Computed values

(La, Sc) co-substituted perovskite BaTiO<sub>3</sub> (4 La on Ba sites and 4 Sc on Ti sites per 8 formula units), one SQS, stress-free, space group Cc by r2SCAN+rVV10 (remark: not checked against measurements) -> effective number of neighbours coordinating lanthanum 8.9, largest La displacement magnitude u<sub>max</sub> from ideal positions 0.19 angstrom, average distance from Ti to its bonded neighbors 1.952 angstrom, d<sub>min</sub> of Ti bonds 1.874 angstrom, effective number of neighbours coordinating titanium 5.5, largest Ti displacement magnitude u<sub>max</sub> from ideal positions 0.15 angstrom